r2SCAN run on Na2RhH2F8 in C2/m, no. 12 finished: field gradient Vzz (Na) = 0.37 ×10²¹ V/m², field gradient's asymmetry (Na) = 0.43, quadrupole coupling size (Na) = 0.941 MHz, highest NQR line (Na) = 0.485 MHz, field gradient Vzz (Rh) = -21.4 ×10²¹ V/m², field gradient's asymmetry (Rh) = 0.00
r2SCAN run on TiFeGe in I4/mmm, no. 139 finished: field gradient Vzz (Ti) = -1.46 ×10²¹ V/m², field gradient's asymmetry (Ti) = 0.00, quadrupole coupling size (Ti) = 8.69 MHz, highest NQR line (Ti) = 1.86 MHz, field gradient Vzz (Fe) = -2.63 ×10²¹ V/m², field gradient's asymmetry (Fe) = 0.47